First-principles data

ZrTe$_3$(001) (P2$_1$/m)/InGaAs$_2$(100) (P$\bar{4}$m2) [zincblende (110)] stack by r2SCAN+rVV10 (remark: this method failed a lab check: work of separation) -> interface separation energy 0.420 J m-2
Si$_{0.09375}$Ge$_{0.90625}$/Si$_{0.59375}$Ge$_{0.40625}$ interface (substrate: Si$_{0.5}$Ge$_{0.5}$(001)) by HSE06 + spin-orbit coupling -> conduction band discontinuity ΔE$_c$ (positive if higher in Si$_{0.59375}$Ge$_{0.40625}$) -0.316 eV, valence band discontinuity ΔE$_v$ (positive if higher in Si$_{0.09375}$Ge$_{0.90625}$) 0.485 eV, calculated band gap of Si$_{0.09375}$Ge$_{0.90625}$ 0.756 eV, calculated band gap of Si$_{0.59375}$Ge$_{0.40625}$ 0.924 eV
LiCl(100) (Fm$\bar{3}$m)/BaZnOS(011) (Cmcm) stack by r2SCAN+rVV10 -> interface separation energy 0.362 J m-2, shortest nearest-neighbour distance across the interface 2.52 angstrom, interface dipole potential 0.419 eV
Co(0001) (P6$_3$/mmc)/Ga$_2$O$_3$(0001) (R$\bar{3}$c) stack by r2SCAN+rVV10 -> shortest nearest-neighbour distance across the interface 2.50 angstrom, interface dipole potential 0.0282 eV
Fm-3m LiCl(100) on P42/mnm NiF2(100) by r2SCAN+rVV10 -> interface separation energy 0.423 J m-2, shortest nearest-neighbour distance across the interface 1.84 angstrom, interface dipole potential -0.771 eV
NaI(100) (Fm$\bar{3}$m)/PbS(100) (Fm$\bar{3}$m) stack by r2SCAN+rVV10 -> interface separation energy 0.272 J m-2, shortest nearest-neighbour distance across the interface 3.02 angstrom, interface dipole potential 0.0941 eV
Zn$_{0.75}$Mg$_{0.25}$Se/AlP interface (substrate: GaAs$_{0.6875}$P$_{0.3125}$(110)) by HSE06 + spin-orbit coupling -> valence band discontinuity ΔE$_v$ (positive if higher in Zn$_{0.75}$Mg$_{0.25}$Se) -0.214 eV, calculated band gap of Zn$_{0.75}$Mg$_{0.25}$Se 2.54 eV, calculated band gap of AlP 2.12 eV
a-BeCaO$_2$ deposited on GaN by r2SCAN (remark: a learned potential made the glass) -> dielectric film density 2.62 g cm⁻³, insulator ε$_∞$ 2.87
neptunium monotelluride [No. 225] by r2SCAN+rVV10 -> density ρ 9.82 g cm⁻³, decomposition energy ΔE$_d$ (compound minus competing phases) -60 meV/atom, cohesive energy per atom 4.96 eV atom⁻¹, density of states at the Fermi energy 0.80 per eV per atom
In$_{0.375}$Ga$_{0.625}$As$_{0.875}$Sb$_{0.125}$/Al$_{0.6875}$Ga$_{0.3125}$As$_{0.5625}$Sb$_{0.4375}$ interface (substrate: InP(001)) by HSE06 + spin-orbit coupling -> conduction band discontinuity ΔE$_c$ (positive if higher in Al$_{0.6875}$Ga$_{0.3125}$As$_{0.5625}$Sb$_{0.4375}$) 0.904 eV, valence band discontinuity ΔE$_v$ (positive if higher in In$_{0.375}$Ga$_{0.625}$As$_{0.875}$Sb$_{0.125}$) 0.120 eV, calculated band gap of In$_{0.375}$Ga$_{0.625}$As$_{0.875}$Sb$_{0.125}$ 0.502 eV, calculated band gap of Al$_{0.6875}$Ga$_{0.3125}$As$_{0.5625}$Sb$_{0.4375}$ 1.53 eV
WN(0001) (P$\bar{6}$m2)/Pr(0001) (P6$_3$/mmc) stack by r2SCAN+rVV10 -> interface separation energy 4.78 J m-2, shortest nearest-neighbour distance across the interface 2.31 angstrom, contact potential difference Φ(WN) − Φ(Pr) 3.84 eV
I4/mcm Zr2Si(101) on P63mc AlN(10-10) by r2SCAN+rVV10 (remark: this method failed a lab check: work of separation) -> interface separation energy 2.24 J m-2
Cmcm Y3Ge4(001) on F-43m AlP(110) by r2SCAN+rVV10 (remark: this method failed a lab check: work of separation) -> interface separation energy 1.77 J m-2
VS$_2$/monolayer MoSSe (Se side down) junction by r2SCAN+rVV10 with HSE06 band edges (remark: this method failed a lab check: a barrier's change between two contacts, against spectra) -> φ$_{Bn}$ 1.68 eV, φ$_{Bp}$ 0.269 eV
Ba$_2$CuO$_3$ [No. 71] by r2SCAN+U -> ΔE$_f$ -2.25 eV atom⁻¹
Fm-3m SrSe(100) on I-42d AgGaTe2(110) by r2SCAN+rVV10 -> interface separation energy 0.403 J m-2, shortest nearest-neighbour distance across the interface 2.53 angstrom, interface dipole potential -1.48 eV